Relaxed structures from a DFT study of these cases:
- an O vacancy with added S near the interface of amorphous Al2O3 on β-Ga2O3(-201)
- an O vacancy near the interface of amorphous Al2O3 on β-Ga2O3(-201)

They can include metastable forms and reference structures, such as a clean host or a free molecule. Learned potentials proposed many of the starting structures, and made any amorphous part.

A periodic cell (Al48Ga60O161S, charge +4), relaxed in r2SCAN:
270
Lattice="10.5862 0 0 0.3246 10.5813 0 0 0 25.3893" pbc="T T T"
Al 0.472 9.914 0.046
Ga 3.671 6.657 0.213
Ga 5.957 8.677 0.15
Ga 9.883 2.246 0.364
Ga 7.833 0.14 0.451
Ga 1.694 4.228 0.463
O 3.385 4.855 0.82
O 5.449 6.929 0.786
O 7.607 9.061 1.041
O 0.991 2.656 1.089
O 6.208 4.011 1.145
O 0.404 5.505 1.086
O 4.763 9.956 1.101
O 9.594 0.461 1.19
O 3.882 1.91 1.235
O 8.387 6.125 1.17
O 6.653 1.434 1.262
O 2.609 7.695 1.286
O 10.489 8.485 1.314
O 1.849 10.422 1.317
O 8.82 3.383 1.421
Ga 6.476 5.868 2.016
Ga 4.343 3.756 2.084
Ga 2.079 1.599 2.244
Ga 8.7 8.015 2.199
Ga 3.207 9.277 2.186
Ga 1.039 7.181 2.254
Ga 5.068 0.797 2.432
Ga 7.269 2.897 2.489
Ga 9.384 4.948 2.499
Ga 10.841 10.111 2.646
O 4.939 5.314 3.118
O 7.113 7.364 3.148
O 2.763 3.217 3.158
O 3.315 0.388 3.296
O 5.5 2.535 3.326
O 9.893 6.716 3.266
O 7.656 4.642 3.357
O 2.076 6.033 3.431
O 4.29 8.19 3.414
O 1.49 8.83 3.409
O 0.628 1.077 3.494
O 9.255 9.445 3.462
O 6.457 10.255 3.504
O 8.323 1.767 3.602
O 10.521 3.926 3.579
Ga 3.784 6.502 3.963
Ga 5.985 8.54 4.025
Ga 1.659 4.36 4.074
Ga 7.789 0.105 4.163
Ga 10.006 2.264 4.161
Ga 9.755 6.881 5.138
Ga 3.187 0.534 5.156
Ga 5.368 2.661 5.185
Ga 7.551 4.773 5.212
Ga 1.381 8.959 5.252
O 4.888 0.975 5.715
O 9.256 5.208 5.729
O 3.067 9.442 5.744
O 7.063 3.089 5.756
O 0.844 7.288 5.753
O 2.042 1.732 5.943
O 4.22 3.859 5.937
O 1.484 4.505 5.935
O 6.398 5.987 5.914
O 3.662 6.623 5.863
O 8.606 8.056 5.947
O 5.866 8.721 5.9
O 7.675 0.27 6.004
O 9.852 2.393 6.006
O 10.781 10.172 5.973
Ga 4.844 5.416 6.923
Ga 4.098 8.363 6.938
Ga 0.489 1.148 6.972
Ga 8.095 2.037 7.018
Ga 2.651 3.278 6.95
Ga 10.271 4.152 6.991
Ga 1.897 6.241 6.962
Ga 7.049 7.489 6.953
Ga 9.225 9.595 6.973
Ga 6.249 10.492 6.965
O 2.52 7.794 7.95
O 9.297 0.773 8.014
O 6.527 1.466 8.024
O 0.899 2.913 7.986
O 8.721 3.575 8.032
O 3.11 5.041 7.987
O 0.344 5.666 8.009
O 5.279 7.14 7.976
O 7.469 9.23 7.982
O 4.71 9.904 7.959
O 1.515 0.079 8.2
O 3.675 2.215 8.18
O 5.896 4.385 8.192
O 8.072 6.429 8.23
O 10.228 8.563 8.266
Ga 3.221 0.514 8.707
Ga 5.351 2.721 8.659
Ga 1.37 8.97 8.746
Ga 7.58 4.766 8.837
Ga 9.773 6.856 8.778
Ga 0.761 3.073 9.833
Ga 5.181 7.224 9.843
Ga 7.38 9.303 9.821
Ga 9.216 0.918 9.853
Ga 2.999 5.171 9.854
O 0.304 1.38 10.421
O 2.463 3.497 10.4
O 6.87 7.665 10.444
O 4.682 5.58 10.488
O 6.151 10.501 10.503
O 3.109 0.633 10.563
O 8.059 2.138 10.634
O 5.261 2.831 10.565
O 1.819 6.361 10.632
O 4.006 8.42 10.6
O 1.239 9.111 10.612
O 8.953 9.9 10.591
O 10.194 4.242 10.654
O 7.46 4.879 10.717
O 9.663 7.016 10.652
Ga 6.388 1.533 11.216
Ga 1.392 0.279 11.559
Ga 3.515 2.433 11.586
Ga 0.268 5.778 11.65
Ga 2.446 7.876 11.633
Ga 4.62 9.955 11.576
Ga 7.906 6.605 11.694
Ga 10.112 8.728 11.654
Ga 8.664 3.67 11.757
Ga 5.745 4.547 11.824
O 4.663 1.142 12.573
O 2.032 1.792 12.625
O 2.885 9.611 12.63
O 4.148 3.929 12.672
O 8.582 8.12 12.705
O 10.775 10.264 12.653
O 1.338 4.751 12.846
O 9.165 5.441 12.768
O 6.341 6.114 12.754
O 0.692 7.578 12.781
O 5.679 8.894 12.836
O 9.827 2.615 12.864
O 7.049 3.423 12.926
O 3.43 6.87 12.951
S 7.309 0.689 13.13
Ga 0.945 3.063 13.322
Ga 3.012 5.164 13.447
Ga 9.561 0.951 13.515
Ga 5.109 7.273 13.461
Ga 7.347 9.067 13.555
Al 4.588 1.131 14.331
Al 2.773 9.739 14.395
O 6.499 1.318 14.47
Al 9.236 5.547 14.568
Al 0.561 7.726 14.594
Al 7.108 3.356 14.791
O 4.444 10.117 14.889
O 1.357 0.314 15.14
O 8.806 3.925 15.121
O 0.251 6.058 15.122
O 0.969 2.959 15.172
O 5.739 4.479 15.234
O 2.15 8.288 15.177
O 9.221 1.122 15.291
O 3.712 2.299 15.333
O 2.974 5.089 15.26
O 8.03 6.664 15.302
O 5.348 7.371 15.317
O 7.315 9.403 15.365
O 9.971 8.82 15.483
Al 6.429 6.051 15.889
Al 2.039 1.733 15.958
Al 9.984 2.855 16.094
Al 4.128 3.927 16.106
Al 7.201 0.637 16.205
Al 5.538 9.015 16.203
Al 10.45 10.432 16.32
Al 1.459 5.244 16.435
Al 8.456 8.153 16.403
O 7.268 2.461 16.471
O 5.594 0.163 16.968
Al 2.32 8.391 16.977
O 0.11 1.498 17.196
O 10.629 4.229 17.161
O 3.947 9.084 17.271
O 8.71 10.474 17.347
O 2.688 4.207 17.405
O 6.891 5.298 17.403
O 1.531 6.845 17.368
O 6.765 8.103 17.387
O 1.054 9.579 17.489
O 2.655 1.111 17.551
O 5.061 3.53 17.714
O 9.32 7.161 17.716
Al 4.102 0.163 17.912
Al 6.882 3.433 17.955
Al 1.127 0.56 18.314
Al 8.229 5.885 18.368
Al 0.348 7.369 18.721
Al 3.78 4.131 18.75
O 8.504 4.127 18.78
Al 10.271 4.062 18.872
Al 7.774 0.459 18.96
O 6.694 1.9 19.08
Al 6.631 8.198 19.161
O 4.421 0.435 19.649
O 10.671 5.714 19.567
O 4.149 5.562 19.691
O 7.514 6.732 19.747
O 2.067 7.892 19.657
O 4.919 8.317 19.727
O 7.547 9.564 19.788
O 0.491 2.845 19.861
O 10.277 8.586 19.936
O 1.151 0.179 19.973
O 9.148 0.661 19.997
O 3.491 2.92 20.008
Al 3.587 7.173 20.149
Al 5.245 2.072 20.247
Al 1.957 3.059 20.847
Al 4.445 9.709 20.801
O 5.833 3.709 20.94
Al 1.25 9.093 20.887
Al 10.574 1.262 20.978
Al 9.049 9.543 20.982
Al 5.026 5.288 21.345
Al 0.319 5.777 21.323
Al 7.985 6.455 21.437
O 1.669 4.643 21.685
O 9.234 5.194 21.847
O 4.079 6.847 21.83
O 2.93 9.423 21.762
O 5.441 1.458 21.941
O 1.563 1.811 21.982
O 0.879 7.31 21.993
O 8.648 7.995 21.977
O 10.621 10.198 21.96
O 6.398 6.223 22.101
O 5.56 9.299 22.095
O 9.501 2.18 22.249
O 8.158 10.538 22.342
O 4.292 4.362 22.746
Al 6.164 0.055 22.759
Al 5.615 3.108 22.751
Al 5.471 7.628 22.849
Al 8.887 3.712 22.921
Al 2.661 4.743 23.187
Al 9.267 0.622 23.27
O 7.188 3.665 23.49
Al 3.101 9.396 23.567
Al 1.745 1.706 23.718
Al 0.977 7.351 23.74
Al 8.63 8.244 23.742
O 6.908 7.951 24.018
O 3.057 0.513 24.107
O 2.066 3.396 24.168
O 2.204 6.126 24.211
O 4.268 8.153 24.205
O 9.871 7.001 24.256
O 1.522 8.934 24.261
O 0.237 1.008 24.371
O 5.27 2.373 24.398
O 9.751 4.108 24.428
O 9.411 9.7 24.426
O 6.21 10.492 24.51
O 8.267 1.652 24.684
Al 4.477 0.936 25.169
Al 6.817 2.851 25.162
Al 9.587 5.623 25.321

A periodic cell (Al48Ga60O161S, charge +1, net moment 1 μB), relaxed in r2SCAN:
270
Lattice="10.5862 0 0 0.3246 10.5813 0 0 0 25.3893" pbc="T T T"
Al 0.46 9.931 0.031
Ga 5.969 8.678 0.13
Ga 3.678 6.657 0.218
Ga 9.877 2.255 0.348
Ga 7.827 0.141 0.423
Ga 1.687 4.236 0.441
O 3.375 4.857 0.825
O 5.445 6.942 0.794
O 7.601 9.076 1.045
O 0.98 2.674 1.092
O 0.395 5.515 1.077
O 4.761 9.951 1.104
O 9.588 0.469 1.184
O 3.877 1.911 1.234
O 6.202 4.018 1.155
O 8.385 6.134 1.163
O 6.65 1.432 1.264
O 2.609 7.691 1.286
O 10.485 8.492 1.312
O 1.846 10.429 1.313
O 8.811 3.386 1.41
Ga 6.458 5.881 2.019
Ga 4.34 3.76 2.078
Ga 2.077 1.6 2.225
Ga 1.036 7.186 2.238
Ga 8.69 8.023 2.184
Ga 3.211 9.277 2.161
Ga 5.067 0.791 2.411
Ga 7.269 2.898 2.475
Ga 9.38 4.947 2.475
Ga 10.84 10.112 2.627
O 4.939 5.306 3.131
O 2.766 3.208 3.166
O 7.123 7.358 3.162
O 3.315 0.387 3.292
O 5.501 2.528 3.323
O 9.892 6.718 3.257
O 7.662 4.641 3.351
O 2.066 6.037 3.43
O 4.285 8.195 3.419
O 1.488 8.833 3.405
O 0.629 1.074 3.491
O 9.26 9.444 3.464
O 6.45 10.261 3.512
O 8.32 1.77 3.601
O 10.515 3.932 3.574
Ga 3.782 6.5 3.938
Ga 5.988 8.537 4.006
Ga 7.792 0.104 4.147
Ga 10.007 2.264 4.14
Ga 1.657 4.359 4.055
Ga 3.183 0.541 5.141
Ga 9.747 6.899 5.12
Ga 5.368 2.666 5.17
Ga 7.55 4.787 5.194
Ga 1.377 8.97 5.238
O 4.881 0.983 5.715
O 7.059 3.104 5.748
O 9.252 5.228 5.726
O 0.833 7.304 5.753
O 3.057 9.456 5.752
O 2.045 1.734 5.944
O 4.218 3.857 5.934
O 1.482 4.506 5.924
O 6.402 5.992 5.922
O 3.658 6.627 5.853
O 5.864 8.732 5.895
O 7.68 0.276 5.992
O 9.859 2.397 5.991
O 8.608 8.072 5.954
O 10.788 10.177 5.986
Ga 2.657 3.273 6.943
Ga 4.843 5.416 6.909
Ga 1.897 6.249 6.939
Ga 7.049 7.506 6.945
Ga 4.096 8.372 6.923
Ga 0.498 1.151 6.971
Ga 8.099 2.044 6.993
Ga 10.28 4.16 6.967
Ga 9.227 9.606 6.975
Ga 6.248 10.5 6.952
O 2.526 7.793 7.95
O 9.301 0.786 8.007
O 6.531 1.471 7.995
O 0.902 2.915 7.98
O 8.726 3.587 8
O 3.103 5.042 7.97
O 0.348 5.674 7.997
O 5.278 7.153 7.962
O 7.464 9.257 7.992
O 4.715 9.907 7.97
O 1.529 0.086 8.217
O 3.681 2.21 8.179
O 5.888 4.377 8.18
O 8.076 6.45 8.214
O 10.238 8.572 8.265
Ga 3.236 0.517 8.739
Ga 5.361 2.705 8.67
Ga 1.38 8.975 8.749
Ga 7.578 4.779 8.783
Ga 9.778 6.864 8.768
Ga 9.195 0.945 9.845
Ga 0.772 3.064 9.831
Ga 2.973 5.182 9.83
Ga 5.173 7.287 9.821
Ga 7.338 9.383 9.836
O 0.294 1.379 10.417
O 2.466 3.505 10.392
O 4.658 5.631 10.427
O 6.861 7.716 10.43
O 5.816 0.019 10.539
O 3.113 0.662 10.601
O 8.027 2.188 10.552
O 5.22 2.865 10.552
O 10.207 4.258 10.617
O 1.822 6.37 10.636
O 9.672 7.013 10.641
O 4.014 8.469 10.61
O 1.257 9.104 10.615
O 8.979 9.89 10.551
O 7.463 4.921 10.651
Ga 6.366 1.668 11.388
Ga 1.402 0.289 11.574
Ga 3.49 2.45 11.636
Ga 2.464 7.888 11.64
Ga 4.649 9.995 11.637
Ga 8.677 3.673 11.667
Ga 5.684 4.593 11.692
Ga 0.267 5.781 11.658
Ga 7.898 6.606 11.657
Ga 10.122 8.72 11.666
O 1.984 1.829 12.634
O 4.131 3.976 12.648
O 4.697 1.201 12.656
O 6.919 3.346 12.688
O 9.126 5.393 12.749
O 6.327 6.089 12.71
O 8.591 8.068 12.692
O 2.915 9.622 12.655
O 10.837 10.237 12.651
O 9.788 2.609 12.836
O 1.321 4.731 12.837
O 0.698 7.541 12.781
O 5.686 8.867 12.846
S 7.537 0.464 12.864
O 3.436 6.858 12.943
Ga 0.881 3.074 13.4
Ga 9.6 0.93 13.508
Ga 2.98 5.165 13.462
Ga 5.117 7.247 13.477
Ga 7.361 9.015 13.579
Al 2.79 9.75 14.428
Al 4.657 1.202 14.466
Al 6.909 3.383 14.493
Al 9.145 5.502 14.574
Al 0.562 7.659 14.607
O 6.349 1.696 14.896
O 4.459 10.151 14.924
O 8.559 3.877 15.042
O 1.296 0.285 15.125
O 0.189 5.984 15.106
O 0.763 2.946 15.228
O 5.683 4.5 15.201
O 2.162 8.261 15.165
O 9.151 1.009 15.266
O 3.554 2.309 15.341
O 2.897 5.056 15.267
O 8.007 6.686 15.296
O 5.338 7.357 15.323
O 7.273 9.428 15.347
O 9.983 8.77 15.433
Al 6.441 6.046 15.919
Al 1.871 1.733 16.021
Al 4.07 3.894 16.102
Al 7.292 0.688 16.177
Al 9.645 2.754 16.231
Al 5.552 9.036 16.205
Al 10.488 10.355 16.27
Al 1.358 5.159 16.448
Al 8.459 8.28 16.484
O 5.644 0.153 17.046
O 7.933 2.294 17.016
Al 2.341 8.321 16.978
O 0.131 1.405 17.161
O 10.468 4.189 17.192
O 1.5 6.789 17.34
O 3.956 9.06 17.262
O 8.723 10.226 17.281
O 2.644 4.157 17.422
O 6.942 5.241 17.394
O 6.739 8.071 17.382
O 2.627 1.054 17.549
O 1.063 9.491 17.47
O 5.092 3.512 17.665
O 9.311 7.176 17.722
Al 4.105 0.154 17.926
Al 6.968 3.401 18.097
Al 1.109 0.462 18.318
Al 8.214 5.922 18.386
Al 3.802 4.102 18.728
Al 0.338 7.393 18.72
Al 7.785 0.505 18.887
Al 10.22 4.083 18.931
O 8.464 4.227 18.991
O 6.627 1.893 19.163
Al 6.617 8.239 19.156
O 10.705 5.724 19.568
O 2.095 7.885 19.622
O 4.377 0.427 19.672
O 4.166 5.547 19.663
O 7.482 6.775 19.744
O 4.91 8.322 19.725
O 7.539 9.602 19.743
O 9.149 0.669 19.919
O 0.475 2.85 19.86
O 10.299 8.569 19.931
O 1.179 0.158 19.977
O 3.486 2.918 20
Al 3.597 7.157 20.131
Al 5.216 2.053 20.287
Al 1.944 3.052 20.833
Al 4.41 9.699 20.808
Al 10.536 1.256 20.928
Al 1.23 9.086 20.866
Al 9.064 9.575 20.901
O 5.817 3.704 20.964
Al 5.029 5.281 21.345
Al 0.327 5.8 21.321
Al 7.987 6.472 21.421
O 1.668 4.643 21.677
O 9.243 5.217 21.847
O 4.082 6.839 21.812
O 2.913 9.404 21.776
O 8.647 8.011 21.943
O 10.605 10.217 21.939
O 5.403 1.457 21.978
O 1.573 1.808 21.967
O 0.906 7.309 22.005
O 6.403 6.221 22.09
O 5.544 9.298 22.092
O 9.5 2.193 22.246
O 8.146 10.532 22.33
Al 6.161 0.05 22.755
Al 5.611 3.118 22.767
O 4.289 4.384 22.763
Al 5.479 7.625 22.84
Al 8.894 3.716 22.908
Al 9.259 0.634 23.23
Al 2.653 4.745 23.179
O 7.194 3.691 23.493
Al 3.099 9.396 23.568
Al 1.739 1.707 23.692
Al 0.977 7.357 23.741
Al 8.623 8.276 23.693
O 6.914 7.948 24.004
O 3.055 0.516 24.106
O 2.063 3.394 24.16
O 2.189 6.117 24.221
O 9.865 7.026 24.246
O 4.262 8.142 24.196
O 1.522 8.939 24.269
O 0.236 1.016 24.368
O 5.272 2.405 24.41
O 9.758 4.13 24.418
O 9.409 9.716 24.415
O 6.2 10.486 24.509
O 8.259 1.663 24.68
Al 4.488 0.962 25.147
Al 6.818 2.873 25.149
Al 9.579 5.644 25.301

A periodic cell (Al48Ga60O161S, charge +2), relaxed in r2SCAN:
270
Lattice="10.5862 0 0 0.3246 10.5813 0 0 0 25.3893" pbc="T T T"
Al 0.469 9.928 0.028
Ga 5.981 8.674 0.129
Ga 3.688 6.655 0.214
Ga 9.887 2.252 0.346
Ga 7.836 0.137 0.419
Ga 1.695 4.233 0.437
O 3.381 4.856 0.833
O 5.453 6.942 0.802
O 0.988 2.675 1.101
O 0.402 5.511 1.085
O 7.607 9.076 1.055
O 4.771 9.946 1.107
O 9.596 0.465 1.188
O 3.885 1.908 1.233
O 6.215 4.016 1.154
O 8.396 6.135 1.167
O 6.66 1.426 1.269
O 2.622 7.682 1.295
O 10.494 8.487 1.319
O 1.854 10.424 1.317
O 8.831 3.38 1.422
Ga 6.469 5.878 2.017
Ga 4.349 3.757 2.074
Ga 2.087 1.597 2.222
Ga 1.046 7.178 2.238
Ga 8.7 8.016 2.182
Ga 3.224 9.273 2.155
Ga 5.079 0.788 2.402
Ga 7.28 2.895 2.468
Ga 9.397 4.941 2.472
Ga 10.85 10.105 2.625
O 4.951 5.301 3.139
O 2.779 3.2 3.179
O 7.137 7.353 3.175
O 3.324 0.384 3.289
O 5.51 2.527 3.318
O 7.673 4.639 3.348
O 9.903 6.712 3.266
O 4.29 8.198 3.436
O 1.496 8.829 3.412
O 0.64 1.063 3.505
O 2.07 6.038 3.452
O 9.274 9.435 3.48
O 6.453 10.264 3.525
O 8.324 1.774 3.614
O 10.521 3.934 3.596
Ga 3.792 6.498 3.936
Ga 5.998 8.536 4.001
Ga 7.802 0.101 4.134
Ga 10.017 2.258 4.137
Ga 1.668 4.353 4.058
Ga 3.187 0.542 5.128
Ga 9.756 6.894 5.12
Ga 5.366 2.675 5.156
Ga 7.556 4.79 5.181
Ga 1.389 8.968 5.238
O 4.879 0.995 5.717
O 9.25 5.231 5.746
O 7.054 3.114 5.751
O 0.827 7.317 5.786
O 3.062 9.467 5.774
O 4.223 3.86 5.939
O 1.485 4.505 5.937
O 6.41 5.986 5.931
O 3.666 6.632 5.866
O 5.883 8.735 5.905
O 7.692 0.27 5.99
O 2.058 1.733 5.954
O 9.864 2.381 6.001
O 8.627 8.06 5.991
O 10.807 10.165 6.026
Ga 2.672 3.272 6.947
Ga 4.852 5.409 6.911
Ga 1.905 6.249 6.941
Ga 7.056 7.489 6.944
Ga 4.102 8.37 6.924
Ga 6.25 10.508 6.919
Ga 0.523 1.149 6.969
Ga 8.095 2.046 6.96
Ga 10.288 4.161 6.969
Ga 9.236 9.603 6.978
O 9.281 0.773 8.029
O 6.544 1.464 7.995
O 0.906 2.91 7.988
O 8.741 3.567 8.016
O 3.11 5.043 7.974
O 0.351 5.683 8.013
O 5.291 7.156 7.968
O 2.524 7.798 7.966
O 7.482 9.279 8.009
O 4.741 9.9 7.986
O 1.533 0.095 8.248
O 3.692 2.21 8.194
O 5.895 4.372 8.195
O 8.075 6.452 8.245
O 10.192 8.625 8.369
Ga 3.253 0.514 8.745
Ga 5.378 2.694 8.687
Ga 7.588 4.766 8.789
Ga 9.78 6.875 8.775
Ga 1.375 8.98 8.756
Ga 9.15 1.14 9.794
Ga 0.785 3.069 9.831
Ga 2.977 5.188 9.824
Ga 5.179 7.286 9.82
Ga 7.155 9.447 9.783
O 0.253 1.388 10.431
O 2.463 3.518 10.398
O 4.655 5.647 10.434
O 6.865 7.77 10.44
O 5.729 0.1 10.517
O 7.965 2.292 10.528
O 3.09 0.67 10.611
O 5.198 2.897 10.566
O 10.209 4.257 10.617
O 4.027 8.479 10.607
O 1.244 9.087 10.637
O 7.463 4.953 10.663
O 1.833 6.37 10.651
O 9.696 7.033 10.665
O 8.733 10.15 10.907
Ga 6.313 1.748 11.505
Ga 1.403 0.284 11.566
Ga 3.478 2.469 11.639
Ga 7.911 6.615 11.649
Ga 2.512 7.872 11.646
Ga 8.677 3.704 11.691
Ga 5.674 4.617 11.695
Ga 0.293 5.745 11.663
Ga 4.632 10.011 11.659
Ga 10.238 8.61 11.784
S 7.782 0.228 12.349
O 1.98 1.823 12.628
O 4.735 1.209 12.671
O 6.916 3.311 12.697
O 4.137 3.98 12.655
O 6.345 6.102 12.705
O 8.636 8.036 12.714
O 2.93 9.611 12.659
O 10.876 10.197 12.666
O 9.782 2.587 12.828
O 1.339 4.711 12.841
O 9.14 5.38 12.75
O 0.759 7.485 12.844
O 5.719 8.884 12.834
O 3.47 6.85 12.946
Ga 0.877 3.063 13.407
Ga 9.627 0.907 13.504
Ga 2.992 5.166 13.482
Ga 5.141 7.264 13.485
Ga 7.393 9.015 13.565
Al 2.791 9.74 14.438
Al 4.683 1.193 14.494
Al 6.917 3.354 14.519
Al 9.151 5.499 14.582
Al 0.596 7.625 14.677
O 6.381 1.664 14.843
O 4.462 10.14 14.911
O 8.571 3.871 15.032
O 1.288 0.285 15.101
O 0.196 5.952 15.123
O 9.101 0.956 15.215
O 0.754 2.932 15.226
O 5.693 4.492 15.197
O 2.188 8.254 15.195
O 3.56 2.302 15.339
O 2.904 5.052 15.28
O 8.011 6.688 15.286
O 5.354 7.363 15.322
O 7.287 9.466 15.3
O 9.991 8.748 15.436
Al 6.449 6.04 15.914
Al 1.871 1.722 16.011
Al 7.295 0.688 16.148
Al 4.076 3.885 16.111
Al 9.647 2.768 16.241
Al 5.551 9.046 16.202
Al 10.471 10.342 16.271
Al 1.367 5.147 16.471
Al 8.467 8.277 16.492
O 5.637 0.166 17.015
O 7.935 2.298 16.985
Al 2.352 8.324 17.02
O 0.104 1.392 17.135
O 10.478 4.177 17.201
O 1.494 6.788 17.336
O 3.967 9.069 17.267
O 8.722 10.219 17.265
O 2.653 4.151 17.429
O 6.951 5.241 17.389
O 6.753 8.096 17.365
O 2.614 1.052 17.541
O 1.06 9.497 17.463
O 5.1 3.508 17.662
O 9.313 7.167 17.721
Al 4.105 0.165 17.923
Al 6.975 3.393 18.093
Al 1.091 0.469 18.316
Al 8.221 5.911 18.39
Al 3.813 4.098 18.734
Al 0.338 7.383 18.724
Al 7.795 0.495 18.885
Al 10.225 4.075 18.942
O 8.469 4.215 18.984
O 6.639 1.885 19.15
Al 6.625 8.236 19.15
O 10.707 5.717 19.569
O 2.111 7.889 19.596
O 4.389 0.426 19.665
O 4.176 5.547 19.66
O 7.487 6.771 19.739
O 4.921 8.32 19.721
O 7.551 9.596 19.737
O 9.165 0.664 19.907
O 0.488 2.837 19.853
O 10.31 8.564 19.928
O 1.189 0.155 19.971
O 3.497 2.911 19.998
Al 3.607 7.156 20.131
Al 5.23 2.049 20.284
Al 1.955 3.043 20.833
Al 4.421 9.698 20.804
Al 10.546 1.25 20.93
Al 1.242 9.085 20.859
Al 9.074 9.569 20.901
O 5.827 3.7 20.955
Al 5.038 5.278 21.342
Al 0.335 5.793 21.324
Al 7.994 6.468 21.42
O 1.674 4.634 21.675
O 9.251 5.212 21.846
O 4.09 6.835 21.811
O 2.922 9.397 21.769
O 8.658 8.005 21.94
O 10.614 10.212 21.936
O 5.416 1.452 21.974
O 1.58 1.8 21.966
O 0.923 7.304 21.998
O 6.411 6.218 22.089
O 5.551 9.295 22.092
O 9.508 2.188 22.244
O 8.156 10.526 22.328
Al 6.171 0.046 22.755
Al 5.62 3.114 22.761
O 4.297 4.377 22.757
Al 5.488 7.62 22.838
Al 8.902 3.712 22.908
Al 9.267 0.63 23.229
Al 2.662 4.739 23.176
O 7.202 3.688 23.488
Al 3.109 9.39 23.563
Al 1.748 1.701 23.69
Al 0.989 7.354 23.735
Al 8.633 8.273 23.69
O 6.925 7.945 24.004
O 3.063 0.51 24.104
O 2.073 3.388 24.16
O 2.197 6.11 24.223
O 9.877 7.024 24.244
O 4.271 8.136 24.198
O 1.532 8.935 24.269
O 0.245 1.013 24.37
O 5.279 2.402 24.407
O 9.764 4.126 24.422
O 9.416 9.713 24.417
O 6.211 10.483 24.511
O 8.267 1.662 24.683
Al 4.495 0.96 25.141
Al 6.825 2.872 25.141
Al 9.589 5.644 25.3
